trigonal In₆PAs₃Sb₂ (P3m1, No. 156) / rSCAN / density of states within about 0.4 eV of the Fermi level 0.429 states/eV per atom
cubic Laves phase ZrW₂, neutral tungsten-site vacancy, 24-atom host supercell / PBEsol / density of states within about 0.4 eV of the Fermi level 0.754 states/eV per atom
orthorhombic TiNbSi₄ (F222, No. 22), neutral silicon-site vacancy (10-fold site), 36-atom host supercell / r2SCAN / density of states within about 0.4 eV of the Fermi level 0.331 states/eV per atom
ZnCuSi2O6 (Cm) / PBEsol / density of states within about 0.4 eV of the Fermi level 0.243 states/eV per atom / spin polarisation near the Fermi level -71.40 % / largest spin moment on one atom 0.464 μB
monoclinic ordered TiSi₀.₅Ge₀.₅ (C2/m, No. 12), substitutional arsenic on the silicon site, dopant: As, 14.3% / r2SCAN / density of states within about 0.4 eV of the Fermi level 0.555 states/eV per atom
NiAs-type aluminum monophosphide, substitutional arsenic on the phosphorus site, -0.5% biaxial strain in the (0001) plane, 1/36 doping / r2SCAN (remark: doubtful) / density of states within about 0.4 eV of the Fermi level 0.133 states/eV per atom
hexagonal WRh₃ (P6₃/mmc, No. 194), neutral nitrogen interstitial, 24-atom simulation cell, +1% equibiaxial strain parallel to (0001) / PW91 / density of states within about 0.4 eV of the Fermi level 0.772 states/eV per atom
tetragonal WSi2 (I4/mmm), neutral H interstitial, under -2.4% of biaxial strain in the (001) plane, 27-atom cell / revPBE / density of states within about 0.4 eV of the Fermi level 0.165 states/eV per atom
post-perovskite calcium iridate / LDA (VWN) / density of states within about 0.4 eV of the Fermi level 0.543 states/eV per atom / largest spin moment on one atom 0.000 μB
tetragonal CsOs₂O₆ (I4₁/amd, No. 141), neutral cesium-site vacancy, 36-atom host supercell / PBEsol (remark: doubtful: the average over energy may be far from the value at the Fermi level itself, and can even change the other way) / density of states within about 0.4 eV of the Fermi level 0.621 states/eV per atom
NbWSe4 (P-6m2), Bi substituting for Se (next to 3 Nb), 25% Bi / LAK / density of states within about 0.4 eV of the Fermi level 0.202 states/eV per atom
hexagonal MoVS₄ (P-6m2, No. 187) / LDA / density of states within about 0.4 eV of the Fermi level 0.375 states/eV per atom / spin polarisation near the Fermi level -8.48 % / largest spin moment on one atom 0.403 μB